{"formula": "bare (100) surface of TiN", "case": "ordered monolayer of the alcohol C10H5F17O (R-OH → RO* + ½ H2, R = 1H,1H,2H,2H-perfluorodecyl)", "xc": "rev-vdW-DF2", "remark": "this kind of calculation missed its lab check", "most favourable monolayer density in terms of energy per molecule (of 2.8, 3.2 and 3.74) [molecules/nm²]": 3.20}
{"formula": "bare (111)-oriented platinum surface", "case": "ordered monolayer of the carboxylic acid C13H26O2 (R-COOH → RCOO* + ½ H2, R = dodecyl)", "xc": "BEEF-vdW on rev-vdW-DF2 geometries", "remark": "this kind of calculation missed its lab check", "most favourable monolayer density in terms of energy per molecule (of 3.75, 4.28 and 5) [molecules/nm²]": 4.28}
{"formula": "bare monoclinic ZrO2(-111)", "case": "ordered monolayer of the carboxylic acid C8H8O2 (R-COOH → RCOO* + H*, R = benzyl, H* on a surface anion)", "xc": "r2SCAN+rVV10 on rev-vdW-DF2 geometries", "remark": "this kind of calculation missed its lab check", "energetically most favourable coverage on a per-molecule basis, of 2.25 and 4.51 [molecules/nm²]": 2.25}
{"formula": "bare (110)-oriented molybdenum surface", "case": "ordered monolayer of the phosphonic acid C6H2F5O3P (R-PO(OH)2 → RPO3H* + ½ H2, R = pentafluorophenyl)", "xc": "optB88-vdW on rev-vdW-DF2 geometries", "remark": "this kind of calculation missed its lab check", "most favourable monolayer density in terms of energy per molecule (of 2.86, 3.58 and 4.09) [molecules/nm²]": 4.09}
{"formula": "bare hexagonal La2O3(0001)", "case": "ordered monolayer of the sulfonic acid C10H5F17O3S (R-SO3H → RSO3* + H*, R = 1H,1H,2H,2H-perfluorodecyl, H* on a surface anion)", "xc": "r2SCAN+rVV10 on rev-vdW-DF2 geometries", "remark": "this kind of calculation missed its lab check; at one density or more, includes a rearrangement of the surface", "most favourable monolayer density in terms of energy per molecule (of 2.49, 2.99 and 3.74) [molecules/nm²]": 3.74}
{"formula": "bare (110)-oriented tantalum surface", "case": "ordered monolayer of the carboxylic acid C8H8O2 (R-COOH → RCOO* + ½ H2, R = benzyl)", "xc": "optB88-vdW on rev-vdW-DF2 geometries", "remark": "this kind of calculation missed its lab check; at one density or more, a carboxylate has bent over, and binds through its carbon too", "most favourable monolayer density in terms of energy per molecule (of 3.72, 4.35 and 5.21) [molecules/nm²]": 3.72}
{"formula": "bare (1-102)-oriented α-Al2O3 substrate", "case": "ordered monolayer of the amine C10H6F17N (R-NH2 → RNH2*, R = 1H,1H,2H,2H-perfluorodecyl)", "xc": "optB88-vdW on rev-vdW-DF2 geometries", "remark": "this kind of calculation missed its lab check", "most favourable monolayer density in terms of energy per molecule (of 2.05, 2.74 and 3.08) [molecules/nm²]": 2.05}
{"formula": "pristine (110) surface of rutile GeO2", "case": "ordered monolayer of the phosphonic acid C8H19O3P (R-PO(OH)2 → RPO3H* + H*, R = octyl, H* on a surface anion)", "xc": "optB88-vdW on rev-vdW-DF2 geometries", "remark": "this kind of calculation missed its lab check; sensitive to the slab's thickness; at one density or more, not every molecule is bonded to the surface; at one density or more, a proton has passed between the heads, so the equation gives their average form", "most favourable monolayer density in terms of energy per molecule (of 2.8, 3.74 and 4.2) [molecules/nm²]": 2.80}